First-principles data

crystal & space group & case & functional & lattice constant a [Å] & lattice constant b [Å] & lattice constant c [Å] & density [g/cm³] & mean distance to the nearest neighbour [Å] & shortest distance from Sb to its first shell of neighbours [Å] \\
\hline
Ta$_{3}$SbO$_{10}$ & Pm, #6 & uniaxial [010] strain of +2.25% & DFT (PBE) & 3.873 & 3.964 & 13.15 & 6.784 & 1.958 & 1.947 \\